Computed values

1. 4H-carborundum, (Cl_C + Ga_Si) complex, 4H polytype, charge -1, spin 1/2, on the hexagonal site of C and the hexagonal site of Si, about C1 symmetry, nucleus: C with 4 Si at 1.87 to 1.90 Å, 4.38 Å from the atom with the most spin: DD-PBE0 on HSE06 geometries isotropic ¹³C hyperfine coupling constant 23.9 MHz, anisotropic ¹³C HFC A_aniso (A∥ = A_iso + 2A_aniso) 1.35 MHz, Voronoi spin population of the atom 0.015 electrons
2. h-BN-like Zn0.67Mg0.33O with 8.33% In and 4.17% compensating vacancies on the cation sublattice, constrained to be planar, fully relaxed, single Zn26Mg16In4O48 SQS: r²SCAN+rVV10 (remark: not checked against measurements) relative energy with respect to the wurtzite phase -9.0 meV per formula unit
3. initially bare β-Si3N4(10-10), after adsorbing 6.8 HBr per nm², reaction HBr(g) → HBr(surface, split or whole), 1.32 nm² cell: RPBE//r²SCAN+rVV10 (remark: not checked against measurements; a rebuilt layer, which a real surface needn't reach) mean ΔE_rxn from zero up to this coverage -1.98 eV, interval-averaged reaction energy (coverage from 4.5/nm² to the current coverage) 0.00 eV
4. amorphous 1:2:1 indium-gallium-zinc oxide, O atom (bonded to 2 In, 1 Ga and 1 Zn at 1.95 to 2.24 Å), melt-quench model no. 7, without defects: LAK on r²SCAN geometries (remark: such values missed their lab check; a learned potential made the glass) ¹⁷O NMR quadrupolar coupling parameter C_Q -1.03 MHz
5. amorphous Ga-Zn oxide (Ga:Zn = 1:1), O atom (neighbours Ga at 1.91 Å (which has 4 O), Zn at 1.92 Å (4 O), Zn at 1.98 Å (4 O), Zn at 2.17 Å (4 O); 3.84 Å from the defect) at an O vacancy (charge 0; the missing O was bonded to 2 Ga and 1 Zn; nearest metals Ga at 1.5 Å, Ga at 1.7 Å, Ga at 3.5 Å, Ga at 3.6 Å and Zn at 3.6 Å): LAK on r²SCAN geometries (remark: such values missed their lab check; a learned potential made the glass; includes a lasting rearrangement of the glass; the sign means little, as η is near 1) ¹⁷O NMR quadrupolar coupling parameter C_Q -2.27 MHz, electric field gradient asymmetry parameter 0.96
6. RuCp2 adsorbed on bare GaP(110), coverage 0.80 per nm², intact: rev-vdW-DF2//r²SCAN+rVV10 (remark: the same calculation in r2SCAN+rVV10 missed its lab check) adsorption energy, negative when adsorption is favourable -0.59 eV
7. niobium(IV) carbide [Fm-3m, No. 225], [110] tensile deformation with full transverse and shear relaxation: RPBE (remark: past the first instability in r2SCAN) Cauchy stress at 25% tensile strain 48.5 GPa, Cauchy stress at 27.5% tensile strain 50.5 GPa, Cauchy stress at 30% tensile strain 52.2 GPa, Cauchy stress at 32.5% tensile strain 53.4 GPa, Cauchy stress at 35% tensile strain 54.2 GPa, Cauchy stress at 37.5% tensile strain 54.6 GPa
8. single extra Zn atom in B- and P-containing silicate glass (BPSG) with 3 B and 2 P per 14 Si, charge: 0, configurational average over supercells: r2SCAN (remark: the glass is a bond-switching model) Bader charge on the zinc (Zn) atom before migration 1.41 e, total spin moment at the initial state (IS) of the hop 0.0 Bohr magnetons, nearest-neighbour distance of Zn in the initial state of migration 1.85 Å, strain energy of the glass in the initial state of migration 6.87 eV
9. α-quartz germanium oxide [P3121, No. 152], (F_O + Va_O) complex, ground-state structure at each charge state q: HSE06 (remark: not checked against measurements) algebraically smallest eigenvalue of Pij, the elastic dipole tensor, in the +1 charge state with EF at the valence-band edge (positive if the crystal expands) -4.7 eV, intermediate principal double-force moment of the defect (elastic dipole, positive = expansive), charge +1, Fermi level at the top of the valence band -3.9 eV, highest principal component of the elastic dipole tensor, P_max (charge state +1, Fermi level at the valence band maximum, positive for expansion of the host) 1.1 eV
10. Pd(111) with adsorbed NF3 and no other surface species or termination layer, coverage 0.95 × 10¹⁴ cm⁻², molecular state: r²SCAN+rVV10 (remark: at best metastable, as a reacted form is lower in r2SCAN+rVV10) length of the shortest adsorbate-to-surface N-Pd bond 2.24 Å, largest change in d(F–N) from the free to the adsorbed molecule 0.004 Å
11. copper dialuminide [I4/mcm, No. 140], substitutional-interstitial Si-O pair (Si on the Cu site), θ structure, 96-site cell, d = 3.09 Å, 2 host atoms neighbouring both, O with 4 Al neighbours: r2SCAN (remark: not checked against measurements; the lone Si has another site of nearly the same energy) pair binding energy (positive when binding is favorable) 0.007 eV
12. amorphous In-Zn-O with In:Zn = 1:1, In atom (bonded to 6 O at 2.11 to 2.29 Å), melt-quench model no. 6, without defects: r²SCAN with semicore states (remark: such values missed their lab check, which had only other elements; a learned potential made the glass) nuclear quadrupole interaction constant C_Q(¹¹⁵In) 94 MHz
13. Mo((CH3)3CN)2Cl2 adsorbed on Mo(110) precovered with 9.1 O per nm², lateral cell area: 1.75 nm²: optB88-vdW//rev-vdW-DF2 (remark: the same calculation in rev-vdW-DF2 missed its lab check on clean surfaces; an adsorbed state may be short-lived; it may split as it lands) surface binding energy of the adsorbate, Eb (negative if bound) -4.11 eV, shift in adsorption energy vs. the clean surface (positive if weaker) 1.43 eV
14. titanium monoaluminide [P4/mmm, No. 123], L10, [001] uniaxial tension superposed on 2 GPa hydrostatic tension, other stresses relaxed, stress and strain zeroed at the hydrostatic state: r2SCAN (remark: past the first instability in r2SCAN) Ti-Al bond length (most elongated bond of this type) under a tensile strain of 5% 2.913 Å, Ti-Al bond length (most elongated bond of this type) under a tensile strain of 7.5% 2.942 Å, Ti-Al bond length (most elongated bond of this type) under a tensile strain of 10% 2.972 Å, Ti-Al bond length (most elongated bond of this type) under a tensile strain of 12.5% 3.004 Å, Ti-Al bond length (most elongated bond of this type) under a tensile strain of 15% 3.038 Å, Ti-Al bond length (most elongated bond of this type) under a tensile strain of 17.5% 3.074 Å
15. Ta2AlC [P63/mmc, No. 194], interstitial nitrogen (N_i) diffusion: r2SCAN (remark: not checked against measurements) energy barrier to diffusion parallel to the (001) plane uncorrected for zero-point vibrations 2.78 eV, migration energy Em within the (001) plane including zero-point energy 2.75 eV
16. bixbyite In2O3 [Ia-3], Mg on In's site next to Ti on In's site, charge +1, spin 1/2, on the In site with 6 O at a mean 2.18 Å and the In site with 6 O at a mean 2.19 Å, about C1 symmetry, nucleus: Ti with 6 O at 1.93 to 2.06 Å, part of the defect, 1.93 Å from the atom with the most spin: PBEsol on HSE06 geometries (remark: transition-metal guests' couplings missed their lab check; a lower, rearranged state exists; much of the isotropic part may be the PAW potential's error; the orbital term is left out, and may be large) A_iso(⁴⁷Ti) 4.29 MHz
17. Ni3Sn4 [C2/m, No. 12], Ni3Sn4-type structure, axes b < c < a, β = 105°, in shear on (001) along [010], other stresses relaxed: r2SCAN G (small strain) 67 GPa
18. gaseous Cr(CO)4(NH3), name: amminetetracarbonylchromium: ωB97X-D3(BJ) Hirshfeld charge of the chromium atom 0.27 e, algebraically smallest Hirshfeld charge of an individual carbon monoxide ligand -0.16 e, maximum Hirshfeld partial charge among the CO ligands -0.10 e, net Hirshfeld charge on coordinated NH₃ 0.24 e
19. 10-cation-layer free-standing (0001) slab of hexagonal wurtzite ZnO (P63mc), 2×2 surface unit cell (36 Å²) with 2 each of OH⁻ and H⁺ adsorbed on the positive and negative sides, respectively: r²SCAN on r²SCAN+rVV10 geometries (remark: not checked against measurements) surface energy per unit area (mean of both faces, relative to the crystal and free H2O at 0 K) 0.49 J/m², energy relative to bulk wurtzite (P63mc) and isolated H2O at 0 K 55.2 meV per cation, total-energy change per pair of compensating surface charges, relative to the bare film, with H2O consumed (negative if favored) -3.427 eV
20. single B atom adsorbed on a suspended 2H-MoTe2 monolayer: rev-vdW-DF2 (remark: the same atoms are lower as another defect; such values missed their lab check) charge-state transition level (1+/0) referenced to the VBM 0.61 eV, charge-state transition level (1+/0) under the CBM 0.50 eV, absolute (+1/0) transition level (vacuum level = 0) -4.47 eV, charge-state transition level (0/1-) referenced to the VBM 1.27 eV, charge-state transition level (0/1-) under the CBM -0.16 eV, absolute (0/-1) transition level (vacuum level = 0) -3.81 eV
21. Ru(CH3C(O)CHC(CH2)O) adsorbed on Al/Ru-terminated RuAl(110): rev-vdW-DF2 d(Ru–O) in the adsorbate 1.97 Å, length of the longest C-O bond within the adsorbed species 1.36 Å
22. reaction H2O* + O* → 2 OH* on Al/Rh-terminated RhAl(110) precovered with 6.9 Al(CH3) per nm², lateral cell area: 1.01 nm²: harmonic transition-state theory on r²SCAN+rVV10//rev-vdW-DF2 (remark: the same calculation in rev-vdW-DF2 missed its lab check on clean surfaces' barriers; the surface itself rearranges; the layer rearranges into a higher form than its reference, and a lower one may exist; an adsorbed state may be short-lived) log10(k_rev/s⁻¹) at 300 °C, per site at unit coverages 3.7
23. zinc-blende ZnTe, Si_Te, 1E20 defects/cc, defect charge -2, free-carrier scattering off: HSE06 (partly with r²SCAN force constants) + T-matrix and Boltzmann transport (remark: the same calculation in r2SCAN missed its lab check on dopants that give free carriers; the change in the bonds probably reaches beyond the atoms calculated) κL (300 K, defect mass perturbation only) 15.0 W m-1 K-1
24. freestanding (001)-oriented HfO2 thin film 6 cation layers thick, cut from the ferroelectric orthorhombic Pca2_1 phase, P ∥ c, 1×2 lateral cell, 2 OH⁻ on the positive end and 2 H⁺ on the negative end, 1 Hf replaced by Nb and 1 O replaced by N per 52 Å² cell, dopants in cation layer 1 counted from the negative face: LDA on r²SCAN+rVV10 geometries (remark: the same calculation in r2SCAN+rVV10 missed its lab check) E_seg, energy with the dopant at the segregated site minus that with it at the film center -1.187 eV per Nb
25. free-standing (100) slab of antipolar orthorhombic (Pbca) ZrO2 with 7 cation layers, bare slab, Miller indices for a 10.1 × 5.3 × 5.1 Å cell: r²SCAN+rVV10 (remark: this method missed its lab check) relative change in interlayer spacing from the bulk value for cation layers 1 and 2 (layer 1 at the face with the higher vacuum level) -1.9 %, relative change in interlayer spacing from the bulk value for cation layers 2 and 3 (layer 1 at the face with the higher vacuum level) 12.0 %, relative change in interlayer spacing from the bulk value for cation layers 3 and 4 (layer 1 at the face with the higher vacuum level) -0.3 %
26. gaseous TaF5(PMe3), name: pentafluoro(trimethylphosphine)tantalum: binary-encounter-Bethe (BEB) theory on G0W0 levels//ωB97X-D3(BJ) (remark: not checked against measurements) rate coefficient for ionization by electron impact (Maxwell–Boltzmann distribution, k_BT_e = 2 eV) 1.7e-16 m³/s, rate coefficient for ionization by electron impact (Maxwell–Boltzmann distribution, k_BT_e = 3 eV) 2e-15 m³/s, rate coefficient for ionization by electron impact (Maxwell–Boltzmann distribution, k_BT_e = 5 eV) 1.8e-14 m³/s, rate coefficient for ionization by electron impact (Maxwell–Boltzmann distribution, k_BT_e = 10 eV) 1.2e-13 m³/s
27. rutile stannic oxide, Ru_Sn, charge +1, spin 3/2, about D2h symmetry, nucleus: O with 1 Ru at 1.98 Å and 2 Sn at 2.11 Å, 1.98 Å from the atom with the most spin, mean of 2 alike: HSE06 spin-up minus spin-down p occupation in the atom's PAW sphere 0.063 electrons
28. rhombohedral lanthanum aluminum oxide [R-3c, No. 167], (N_O + Va_La) complex, ground-state structure at each charge state q: HSE06 (remark: rough, as the host's stress is far from linear; its two charges lie on unlike sites or axes; not checked against measurements) linear pressure coefficient of ε(+2/+1) − E_VBM -24 meV/GPa, ∂(E_CBM − ε(+2/+1))/∂P 15 meV/GPa
29. reaction Ti(CH3CH(CH3)O)2* → Ti(CH3CH(CH2)O)(CH3CH(CH3)O)* + H* on Si/Ti-terminated Ti5Si3(0001): r²SCAN+rVV10//rev-vdW-DF2 (remark: the same calculation in rev-vdW-DF2 missed its lab check; run without spin, with rev-vdW-DF2's change with spin added; the program warned about an electronic state) activation energy from the adsorbed reactant 0.52 eV
30. amorphous 2:3:1 indium-gallium-zinc oxide, Ga atom (bonded to 5 O; to 4 O without the defect; 3.69 Å from the defect) at an O vacancy with one H 2.9 Å away (charge -1; as H on metal; the missing O was bonded to 2 In and 2 Ga; the metals nearest to the vacant site are Zn at 0.9 Å, In at 2.2 Å, In at 2.4 Å, Ga at 2.6 Å and Zn at 3.4 Å): HSE06 on r²SCAN geometries (remark: such values missed their lab check; a learned potential made the glass; metals trap two of the electrons, and in HSE06 such forms are almost never as stable as charge +1) ⁷¹Ga quadrupole coupling C_Q (eQV_zz/h) -26.1 MHz
31. cleavage of AlFI2* into AlFI* + I* on a D0₂₃ ZrAl3(110) slab terminated by Al: rev-vdW-DF2 (remark: this method missed its lab check) activation energy from the adsorbed reactant 0.09 eV, transition-state energy referenced to the vapour-phase reactant -2.53 eV
32. S substituting for Ni at the coincidence interface of Si-terminated NiSi2(111) with Si-terminated 3C-SiC(111), one solute atom per 1.13 nm², matched at 9:13 surface cells, rotated by 13.9°, SiC strained by 2.9% and 2.9%: RPBE (remark: the same calculation in r2SCAN missed its lab check; an idealized interface, with no sites tried inside the SiC; the conductor would break within itself first; includes a transfer of charge that parted faces wouldn't have) change in ideal work of separation per segregant atom, Rice-Wang thermodynamic model, segregant on the SiC fracture surface (negative if embrittling) -2.11 eV